Simulation summary

- MgSn4Te5 (R-3m), (11-20) surface, 4.4 Å film: HSE03 (remark: doubtful: it includes the strain energy of another functional's geometry) γ_surf 0.12 J m-2
- potassium peroxide (Cmce), (110) facet, film 9.6 angstroms in thickness: r²SCAN γ_surf 0.41 J m-2
- LaYRhCu (F-43m), (110) facet, film 7.4 angstroms in thickness: HSE (remark: doubtful: it includes the strain energy of another functional's geometry) γ_surf 0.95 J m-2
- ordered Cd0.5Zn0.5S0.75Se0.25 (R3m), (11-20) facet, film 10.0 angstroms in thickness: HISS (remark: doubtful: it includes the strain energy of another functional's geometry) γ_surf 0.42 J m-2
- Al2GeO5 (Cmcm), (001) facet, film 9.4 angstroms in thickness: PBEsol+D3 (remark: doubtful: it includes the strain energy of another functional's geometry) γ_surf 1.73 J m-2
- Sc6GeSe2S3 (C2/m), (010) facet, film 11.2 angstroms in thickness: DFT-LDA (remark: doubtful: it includes the strain energy of another functional's geometry) γ_surf 1.15 J m-2
- InAuAs2 (C2/m), (010) facet, film 5.5 angstroms in thickness: MACE-MPA-0 (machine-learned potential) γ_surf 0.50 J m-2
- V4Fe5Al (P4/mmm), (110) surface, 8.0 Å film: PET-OMat-S (machine-learned potential) γ_surf 2.38 J m-2
- Cs4RhO4 (C2/m), (010) facet, film 9.9 angstroms in thickness: HSE γ_surf 0.40 J m-2
- Ti5Co6Ni (Immm), (001) facet, film 5.9 angstroms in thickness: r²SCAN γ_surf 2.44 J m-2
- wurtzite-derived beryllium silicon nitride, (100) facet, film 5.0 angstroms in thickness: r²SCAN γ_surf 2.16 J m-2
- Au2AgZn (P4/mmm), (110) facet, film 4.2 angstroms in thickness: r²SCAN γ_surf 0.91 J m-2
- CsK2AsO4 (I-42m), (100) facet, film 6.4 angstroms in thickness: HSE03 (remark: doubtful: it includes the strain energy of another functional's geometry) γ_surf 0.25 J m-2
- MnFe2Ga (Fm-3m), (110) facet, film 7.9 angstroms in thickness: MACE-MPA-0 (machine-learned potential) (remark: not the ground state) γ_surf 1.73 J m-2
- K2UF6 (P-62m), (10-10) surface, 5.7 Å film: HSE (remark: doubtful: it includes the strain energy of another functional's geometry) γ_surf 0.32 J m-2
- Hf2VCN2 (P3m1), (11-20) facet, film 4.7 angstroms in thickness: MACE-MPA-0 (machine-learned potential) γ_surf 2.56 J m-2
- Na2MgSnSe4 (I-4), (100) facet, film 17.2 angstroms in thickness: GGA-PBEsol (remark: doubtful: the cells may differ in a second way, such as a distortion that only some of them made, so their differences needn't come from the stated change) γ_surf 0.31 J m-2
- NiAgZn4 (C2/m), (100) facet, film 4.3 angstroms in thickness: PET-OMat-S (machine-learned potential) γ_surf 0.90 J m-2
- ordered Mg0.6Zn0.4 (Immm), (100) facet, film 4.4 angstroms in thickness: HSE (remark: doubtful: it includes the strain energy of another functional's geometry) γ_surf 0.77 J m-2
- Zr5C4N (Immm), (001) facet, film 16.4 angstroms in thickness: GGA-PBEsol γ_surf 3.58 J m-2
- Na3Ca2BiO6 (Fddd), (001) facet, film 5.0 angstroms in thickness: r²SCAN γ_surf 1.10 J m-2
- Nb3N (Pnma), (100) surface, 8.2 Å film: r2SCAN+SOC γ_surf 2.41 J m-2
- Nb3In (P4/mmm), (110) facet, film 9.6 angstroms in thickness: HSE (remark: doubtful: it includes the strain energy of another functional's geometry) γ_surf 2.00 J m-2
- Sc4ZrPd5 (P4/mmm), (101) facet, film 9.5 angstroms in thickness: rev-vdW-DF2 (remark: doubtful: it includes the strain energy of another functional's geometry) γ_surf 1.82 J m-2